Simulation summary

At the r2SCAN on HSE06 geometries level, vanadium (V, which isn't a vacancy) on Zn's site in wurtzite ZnO [P63mc] (charge +1, spin 1, about C3v symmetry, nucleus: Zn with 4 O at 1.95 to 2.04 Å, 3.22 Å from the atom with the most spin, mean of 3 alike) (remark: the isotropic part lacks core polarization) shows an isotropic ⁶⁷Zn hyperfine coupling a of 3.53 MHz and an axial ⁶⁷Zn hyperfine coupling b (A∥ = a + 2b) of 0.21 MHz.